Calculations on RbBrF2 (space group R-3m) with HSE06 yield a mass density of 3.034 g/cm³, an avg. NN distance r_NN of 2.187 Å, an a-axis lattice constant of 4.581 Å, a lattice constant c of 18.37 Å and an avg. NN distance at the Rb site (6 neighbors) of 2.865 Å.

Calculations on Cu2TaMg (space group Fm-3m) with r²SCAN yield a mass density of 9.434 g/cm³, an avg. NN distance r_NN of 2.668 Å, an a-axis lattice constant of 6.162 Å and an avg. NN distance at the Cu site (8 neighbors) of 2.668 Å.

With PBEsol, we obtain for Y2TeSe (space group P4mm) a mass density of 6.211 g/cm³, an avg. NN distance r_NN of 2.908 Å, an a-axis lattice constant of 4.093 Å, a lattice constant c of 6.135 Å and an avg. NN distance at the Y site (6 neighbors) of 2.988 Å.

Calculations on HgK2SiS4 (space group I-42m) with r²SCAN yield a mass density of 3.201 g/cm³, an avg. NN distance r_NN of 2.423 Å, an a-axis lattice constant of 5.594 Å, a lattice constant c of 14.43 Å and an avg. NN distance at the K site (4 neighbors) of 3.043 Å.